Simulation summary

Task: estimate the HSEsol result for the (110) face of ferroelectric orthorhombic zirconium dioxide (10.9 Å film) (remark: doubtful: it includes the strain energy of another functional's geometry).
Answer: surface energy σ 1.64 J m⁻²
Measurements on ZrO2 (phase not stated) find a mean surface energy of 0.6 J/m².